First-principles data

| Formula | Case | Functional | Remark | Result |
|---|---|---|---|---|
| solid Hf(C17H33N2Si2)(Me) (C17H33N2Si2 has SMILES CC(C)(C)[N-][Si](C)(C)c1cc[c-]([Si](C)(C)[N-]C(C)(C)C)c1) | hypothetical molecular crystal, P21/c, primitive cell containing 4 f.u., structure prototype: the Zr analog | rev-vdW-DF2 | this method missed its lab check on differences between like compounds; this functional's sublimation energies depend on the pseudopotentials | static sublimation energy (no vibrations) 124.7 kJ/mol; sublimation enthalpy at 298 K (estimated as the static energy minus 2RT) 119.8 kJ/mol; energy to separate the crystal into unrelaxed molecules 128.9 kJ/mol; energy change of a free molecule on relaxing from its shape in the crystal -4.2 kJ/mol |
| solid Gd(C11H20NO2)3 (C11H20NO2 has SMILES COCCN=C(C)C=C([O-])C(C)(C)C) | molecular crystal, space group P21/c, Z = 4 in the primitive cell | r²SCAN+rVV10//rev-vdW-DF2 | the same calculation in rev-vdW-DF2 missed its lab check on differences between like compounds | static sublimation energy (no vibrations) 187.5 kJ/mol; sublimation enthalpy at 298 K (estimated as the static energy minus 2RT) 182.5 kJ/mol |
| solid Hf(C6H7N2)2(NMe2)2 (C6H7N2 has SMILES CN=c1cccc[n-]1) | molecular crystal, space group Fdd2, 2 formula units per primitive cell, hypothetical packing copied from the Ti analogue | r²SCAN-D4//rev-vdW-DF2 | the same calculation in rev-vdW-DF2 missed its lab check on differences between like compounds | static sublimation energy (no vibrations) 119.2 kJ/mol; sublimation enthalpy at 298 K (estimated as the static energy minus 2RT) 114.3 kJ/mol; D4 dispersion part of the static sublimation energy 81.4 kJ/mol |
| solid Al(iPr-amd)2Cl | hypothetical molecular crystal, C2/c, primitive cell containing 2 f.u., structure prototype: the Ga analog | r²SCAN+rVV10//rev-vdW-DF2 | the same calculation in rev-vdW-DF2 missed its lab check on differences between like compounds | static sublimation energy (no vibrations) 146.3 kJ/mol; sublimation enthalpy at 298 K (estimated as the static energy minus 2RT) 141.3 kJ/mol |
| solid Nd(C12H22NO2)3 (C12H22NO2 has SMILES CCC(C=C([O-])C(C)(C)C)=NCCOC) | molecular crystal, space group P-1, Z = 2 in the primitive cell | rev-vdW-DF2 | this method missed its lab check on differences between like compounds; this functional's sublimation energies depend on the pseudopotentials | static sublimation energy (no vibrations) 186.0 kJ/mol; sublimation enthalpy at 298 K (estimated as the static energy minus 2RT) 181.0 kJ/mol; energy to separate the crystal into unrelaxed molecules 200.9 kJ/mol; energy change of a free molecule on relaxing from its shape in the crystal -14.9 kJ/mol |
| solid Ti(C5Me5)(C7H15N2)(Me)2 (C7H15N2 has SMILES CCN=C[N-]C(C)(C)C) | hypothetical molecular crystal isostructural with the Zr analogue, space group P21/c, 4 f.u. per primitive cell, ordered approximation to a disordered crystal | r²SCAN+rVV10//rev-vdW-DF2 | the same calculation in rev-vdW-DF2 missed its lab check on differences between like compounds | static sublimation energy (no vibrations) 132.9 kJ/mol; sublimation enthalpy at 298 K (estimated as the static energy minus 2RT) 127.9 kJ/mol |
| sublimation Mo2(iPr-amd)2(OAc)2(s) → Mo2(iPr-amd)2(OAc)2(g) | molecular crystal, space group P-1, Z = 1 in the primitive cell | rev-vdW-DF2 | this method missed its lab check on differences between like compounds; this functional's sublimation energies depend on the pseudopotentials | static sublimation energy (no vibrations) 171.5 kJ/mol; sublimation enthalpy at 298 K (estimated as the static energy minus 2RT) 166.6 kJ/mol; energy to separate the crystal into unrelaxed molecules 180.6 kJ/mol; energy change of a free molecule on relaxing from its shape in the crystal -9.1 kJ/mol |
| sublimation Ga2(dmae)2Cl4(s) → Ga2(dmae)2Cl4(g) | molecular crystal, space group P21/c, Z = 2 in the primitive cell | rev-vdW-DF2 | this method missed its lab check on differences between like compounds; this functional's sublimation energies depend on the pseudopotentials | static sublimation energy (no vibrations) 148.3 kJ/mol; sublimation enthalpy at 298 K 143.1 kJ/mol; energy to separate the crystal into unrelaxed molecules 170.4 kJ/mol; energy change of a free molecule on relaxing from its shape in the crystal -22.1 kJ/mol |
| solid Sr(thd)2(thf)4 | molecular crystal, space group C2/c, Z = 2 in the primitive cell | r²SCAN-D4//rev-vdW-DF2 | the same calculation in rev-vdW-DF2 missed its lab check on differences between like compounds | static sublimation energy (no vibrations) 175.3 kJ/mol; sublimation enthalpy at 298 K (estimated as the static energy minus 2RT) 170.4 kJ/mol; D4 dispersion part of the static sublimation energy 127.4 kJ/mol |
| sublimation 1/2 Ti2(C6H12O2)2(dmae)4(s) → TiC14H32N2O4(g) (C6H12O2 has SMILES CC(C)([O-])C(C)(C)[O-]) | molecular crystal, space group P-1, Z = 1 in the primitive cell | r²SCAN-D4//rev-vdW-DF2 | the same calculation in rev-vdW-DF2 missed its lab check on differences between like compounds | static sublimation energy (no vibrations) 106.3 kJ/mol; sublimation enthalpy at 298 K (estimated as the static energy minus 2RT) 101.3 kJ/mol |
| solid Ni(C13H15)2 (C13H15 has SMILES CC(C)(C)[c-]1ccc2ccccc21) | molecular crystal, space group P-1, Z = 2 in the primitive cell | rev-vdW-DF2 | this method missed its lab check on differences between like compounds; the crystal's structure is less sure, from a coarse mesh; this functional's sublimation energies depend on the pseudopotentials | static sublimation energy (no vibrations) 140.4 kJ/mol; sublimation enthalpy at 298 K (estimated as the static energy minus 2RT) 135.4 kJ/mol; energy to separate the crystal into unrelaxed molecules 144.1 kJ/mol; energy change of a free molecule on relaxing from its shape in the crystal -3.7 kJ/mol |
| sublimation Al2(C2H6NO)2(Et)4(s) → Al2(C2H6NO)2(Et)4(g) (C2H6NO has SMILES NCC[O-]) | molecular crystal, space group P21/c, Z = 2 in the primitive cell | r²SCAN-D4//rev-vdW-DF2 | the same calculation in rev-vdW-DF2 missed its lab check on differences between like compounds | static sublimation energy (no vibrations) 146.8 kJ/mol; sublimation enthalpy at 298 K 142.2 kJ/mol; D4 dispersion part of the static sublimation energy 71.0 kJ/mol |
| solid Zn(C7H10N2)(acac)2 (C7H10N2 has SMILES CN(C)c1ccncc1) | molecular crystal, space group Fdd2, 2 formula units per primitive cell | PBE0-D4//rev-vdW-DF2 | the same calculation in rev-vdW-DF2 missed its lab check on differences between like compounds | static sublimation energy (no vibrations) 176.5 kJ/mol; sublimation enthalpy at 298 K (estimated as the static energy minus 2RT) 171.5 kJ/mol; D4 dispersion part of the static sublimation energy 160.5 kJ/mol |
| sublimation 1/2 Ga2(C4H7O3)2(Me)4(s) → GaC6H13O3(g) (C4H7O3 has SMILES COC(=O)C(C)[O-]) | molecular crystal, space group P21/c, Z = 2 in the primitive cell | r²SCAN-D4//rev-vdW-DF2 | the same calculation in rev-vdW-DF2 missed its lab check on differences between like compounds | static sublimation energy (no vibrations) 130.1 kJ/mol; sublimation enthalpy at 298 K 122.8 kJ/mol |
| sublimation 1/2 Ga2(tBu)2(NEtMe)2Cl2(s) → GaC7ClH17N(g) | hypothetical molecular crystal, P-421c, primitive cell containing 4 f.u., structure prototype: the Al analog | r²SCAN+rVV10//rev-vdW-DF2 | the same calculation in rev-vdW-DF2 missed its lab check on differences between like compounds | static sublimation energy (no vibrations) 171.2 kJ/mol; sublimation enthalpy at 298 K (estimated as the static energy minus 2RT) 166.3 kJ/mol |
| solid-phase SiF₄ | molecular crystal, SG I-43m, 1 f.u./primitive cell, hypothetical structure modeled on the Ge analog | r²SCAN-D4//rev-vdW-DF2 | the same calculation in rev-vdW-DF2 missed its lab check on differences between like compounds | static sublimation energy (no vibrations) 40.5 kJ/mol; sublimation enthalpy at 298 K 35.7 kJ/mol; D4 dispersion part of the static sublimation energy 15.9 kJ/mol |
| sublimation Pr(C2H12B2N)3(s) → Pr(C2H12B2N)3(g) (C2H12B2N has SMILES [BH3-][N+]([BH3-])(C)C) | 1D chain structure, P21/c, 4 f.u. per primitive cell | PBE0-D4//rev-vdW-DF2 | the same calculation in rev-vdW-DF2 missed its lab check on differences between like compounds | static sublimation energy (no vibrations) 205.1 kJ/mol; sublimation enthalpy at 298 K (estimated as the static energy minus 2RT) 200.1 kJ/mol; D4 dispersion part of the static sublimation energy 107.2 kJ/mol |
| sublimation Al2(C5H8N3)2(Me)4(s) → Al2(C5H8N3)2(Me)4(g) (C5H8N3 has SMILES C1CN2CC[N-]C2=N1) | molecular crystal, sp. gr. P-1, Z_prim = 2, one ordered configuration of the disordered crystal | r²SCAN-D4//rev-vdW-DF2 | the same calculation in rev-vdW-DF2 missed its lab check on differences between like compounds | static sublimation energy (no vibrations) 140.3 kJ/mol; sublimation enthalpy at 298 K (estimated as the static energy minus 2RT) 135.4 kJ/mol; D4 dispersion part of the static sublimation energy 86.3 kJ/mol |
| solid Hf(hmds)2Cl2 | molecular crystal, space group P212121, 4 formula units per primitive cell, hypothetical packing copied from the Ti analogue | r²SCAN-D4//rev-vdW-DF2 | the same calculation in rev-vdW-DF2 missed its lab check on differences between like compounds; the real compound may be bridged, and far less volatile | static sublimation energy (no vibrations) 100.6 kJ/mol; sublimation enthalpy at 298 K (estimated as the static energy minus 2RT) 95.6 kJ/mol; D4 dispersion part of the static sublimation energy 75.9 kJ/mol |
| solid Zr(C13H15)(C7H7) (C13H15 has SMILES CC(C)(C)[c-]1ccc2ccccc21, C7H7 has SMILES C1=CC=C[CH-]C=C1) | molecular crystal, space group P21/c, Z = 4 in the primitive cell | r²SCAN-D4//rev-vdW-DF2 | the same calculation in rev-vdW-DF2 missed its lab check on differences between like compounds | static sublimation energy (no vibrations) 117.1 kJ/mol; sublimation enthalpy at 298 K (estimated as the static energy minus 2RT) 112.2 kJ/mol; D4 dispersion part of the static sublimation energy 73.2 kJ/mol |
| sublimation 1/3 Ga3(C6H14Sb)3(Me)6(s) → GaC8H20Sb(g) (C6H14Sb has SMILES C[CH](C)[Sb-][CH](C)C) | molecular crystal, space group P21/c, Z = 4 in the primitive cell | r²SCAN+rVV10//rev-vdW-DF2 | the same calculation in rev-vdW-DF2 missed its lab check on differences between like compounds | static sublimation energy (no vibrations) 150.9 kJ/mol; sublimation enthalpy at 298 K (estimated as the static energy minus 2RT) 146.0 kJ/mol |
| sublimation Al(tmeda)H3(s) → Al(tmeda)H3(g) | 1D chain structure, P21/c, 4 f.u. per primitive cell | PBE0-D4//rev-vdW-DF2 | the same calculation in rev-vdW-DF2 missed its lab check on differences between like compounds | static sublimation energy (no vibrations) 109.8 kJ/mol; sublimation enthalpy at 298 K 102.6 kJ/mol; D4 dispersion part of the static sublimation energy 67.8 kJ/mol |
| solid C10H30O3Si7 (SMILES C[Si]12O[Si]3(C)[Si](C)(C)[Si](C)(O1)[Si](C)(C)[Si](C)(O2)[Si]3(C)C) | molecular crystal, space group C2/m, 2 formula units per primitive cell | PBE0-D4//rev-vdW-DF2 | the same calculation in rev-vdW-DF2 missed its lab check on differences between like compounds | static sublimation energy (no vibrations) 105.8 kJ/mol; sublimation enthalpy at 298 K (estimated as the static energy minus 2RT) 100.8 kJ/mol; D4 dispersion part of the static sublimation energy 127.0 kJ/mol |
| solid Ga(C5H10NOS)(Et)2 (C5H10NOS has SMILES CCN(CC)C(=O)[S-]) | molecular crystal, space group P21/c, 4 formula units per primitive cell, hypothetical packing copied from the In analogue | r²SCAN+rVV10//rev-vdW-DF2 | the same calculation in rev-vdW-DF2 missed its lab check on differences between like compounds | static sublimation energy (no vibrations) 113.0 kJ/mol; sublimation enthalpy at 298 K (estimated as the static energy minus 2RT) 108.0 kJ/mol |